Simulation summary

Ba2CoSbO6 (I4/mmm)
functional: HSE06 hybrid DFT
calculated minimum vertical gap between the valence and conduction bands: 2.83 eV